Crystal & Space group & System & Functional & Result \\
\hline
Al2FeZr6 & P-62m, #189 & - & r2SCAN meta-GGA & magnetic moment 0.0 μB per atom \\
Mo3As5 & Pm, #6 & - & r2SCAN+rVV10 & density 7.90 g/cm³; energy above competing phases 58 meV/atom; cohesive energy 4.42 eV/atom; states at Fermi level 0.37 per eV per atom \\
Fe2Cd2Mg5S10 & P-3m1, #164 & - & r2SCAN+rVV10 & bulk modulus 59 GPa \\
ordered Zr0.5Ti0.5Mn2 & F-43m, #216 & - & DFT (PBEsol) & density 7.60 g/cm³; energy above competing phases 23 meV/atom; states at Fermi level 1.03 per eV per atom \\
Ge5Te3 & C2/m, #12 & - & r2SCAN+rVV10 & calculated band gap 0.0 eV \\
RuK4O4 & I4/m, #87 & - & r2SCAN meta-GGA & largest atomic moment 1.85 μB; magnetisation 0.28 T \\
BeGeW2Te6 & P312 & - & r2SCAN+rVV10 & calculated least direct gap 0.76 eV \\
MnAlO4H & Pm, #6 & - & HSE06 hybrid DFT & calculated band gap 3.2 eV \\
Cu4PdNiMn2 & P4/mmm, #123 & - & r2SCAN meta-GGA & shear modulus 63 GPa; Young's modulus 165 GPa \\
Cr3TeSe2 & R-3m, #166 & (01-18)-oriented surface & r2SCAN+rVV10 & surface energy 0.7 J/m² \\
Be2Fe10Sc5Y & Imm2, #44 & - & r2SCAN meta-GGA & formation energy -0.1 eV per atom \\
Li7Mg7AlP8 & F-43m & - & r2SCANh & density 1.96 g/cm³ \\